Pd | DFT-PBE | c44 65.22 GPa | VRH Poisson's ratio 0.381 | longitudinal wave velocity of the polycrystalline aggregate 4.491 km/s | isotropic aggregate VS 1.970 km/s | Debye temperature (elastic) 266.6 K [observed: C44 = 71.37 GPa (single crystal, 293 K, ultrasonic), Poisson's ratio = 0.39 (fcc, 298 K, annealed), longitudinal speed of sound = 4540 m/s (fcc, 293 K), transverse speed of sound = 1900 m/s (fcc), Debye temperature = 275 K (fcc, calorimetric, approximate)]
ordered Ge₀.₁₂₅Si₀.₈₇₅ [P4̄m2, tetragonal], (001) biaxial strain, ε = -1% | DFT-PBE | harmonic mean of the directional hole effective masses 0.199 mₑ | strain energy per atom 2.167 meV per atom | average of the two in-plane principal stresses (tension taken as positive) -1.671 GPa
Ga₂CO [P3m1, trigonal], at a pressure of 7.5 GPa | DFT-PBE | unit cell dimension a 3.289 Å | lattice parameter c 5.195 Å | mass per unit volume 5.714 g/cm³ | mean NN distance 1.961 Å | shortest Ga–neighbor distance in the first coordination shell 1.930 Å | distance from Ga to its farthest first-shell neighbor 2.096 Å
Li3V3NbO8 [R-3m] | DFT-PBE (remark: not the ground state) | volume per atom 10.1 Å3/atom
K₄PtPd [R3̄m, rhombohedral] | PET-OMat-S (machine-learned potential) | G_Hill 4.86 GPa | polycrystalline Young's modulus (Hill) 12.95 GPa | c11 18.34 GPa | c12 9.48 GPa | c13 10.48 GPa | c33 18.86 GPa
AgCuIn [P3m1, trigonal] | DFT-PBE | unit cell dimension a 4.555 Å | lattice parameter c 2.947 Å | mass per unit volume 8.976 g/cm³ | mean NN distance 2.749 Å
VCuO₄ [Imma, orthorhombic], +3% [001] uniaxial strain | DFT (LDA) | volume per atom 10.3 Å3/atom
alpha-AsS | DFT (LDA) | CBM effective mass 0.79 mₑ
Ba2CaTi3O9 [P-3m1] | MACE-MPA-0+D3(BJ) (machine-learned potential) (remark: without LO-TO splitting) | maximum zone-center phonon frequency (no LO-TO splitting) 791 cm^-1
RuCoSi₄ [R3̄m, rhombohedral], at a pressure of 16 GPa | DFT-PBE | electronic DOS in a window of about ±0.4 eV centered on the Fermi energy 0.375 states/eV per atom
LiAuSb [P4/nmm, tetragonal], (100) biaxial strain, ε = -2% | SCAN | electronic DOS in a window of about ±0.2 eV centered on the Fermi energy 0.476 states/eV per atom
La₂ScAlO₆ [P4/mmm, tetragonal] | DFT-PBEsol | unit cell dimension a 3.928 Å | lattice parameter c 7.725 Å | mass per unit volume 6.208 g/cm³ | mean NN distance 2.068 Å | shortest Al–neighbor distance in the first coordination shell 1.813 Å | distance from Al to its farthest first-shell neighbor 1.964 Å